First-principles data

formula & theory & result \\
\hline
film of zirconium disilicide (010) [Cmcm] on beryllium oxide (10-10) [P63mc] & r2SCAN+rVV10 & shortest distance across 2.41 Å; interface dipole 0.168 eV \\
film of niobium nitride (100) [Fm-3m] on strontium polonide (100) [Fm-3m] & r2SCAN+rVV10 & shortest distance across 2.70 Å; interface dipole 0.394 eV \\
film of titanium aluminide (110) [P4/mmm] on gallium phosphide (110) [F-43m] & r2SCAN+rVV10 & shortest distance across 2.42 Å; interface dipole -0.492 eV \\
film of NdZn(110) [Pm-3m] on lanthanum oxide (110) [Ia-3] & r2SCAN+rVV10 & shortest distance across 2.27 Å; interface dipole 2.40 eV \\
Fm-3m Al(110) on P21/c TlAsS2(001) & r2SCAN+rVV10 & shortest distance across 2.24 Å; interface dipole 0.231 eV \\
film of Pd5B2(201) [C2/c] on Ba3As2O8(01-12) [R-3m] & r2SCAN+rVV10 & shortest distance across 1.43 Å; interface dipole 1.97 eV \\
Fm-3m Pd(111) on Cmc21 K2Se3(110), fit 2 & r2SCAN+rVV10 & shortest distance across 2.36 Å; interface dipole 1.05 eV \\
film of tantalum disulfide (0001) [P63/mmc] on Ba3In2O6(001) [I4/mmm] & r2SCAN+rVV10 & shortest distance across 3.32 Å; interface dipole 1.63 eV \\
film of scandium aluminate (100) [Pnma] on silica(10-11) [P3221], fit 2 & r2SCAN+rVV10 & shortest distance across 1.61 Å \\
film of boron nitride (0001) [P63/mmc] on BaAu2P4(001) [Fddd], fit 2 & r2SCAN+rVV10 & shortest distance across 3.28 Å \\
I4/mmm TaNi2(001) on P3121 Te(10-10) & r2SCAN+rVV10 & shortest distance across 2.43 Å; interface dipole 0.595 eV \\
Fm-3m Ag(100) on Fm-3m RbH(100), fit 2 & r2SCAN+rVV10 & shortest distance across 1.88 Å; interface dipole 3.43 eV \\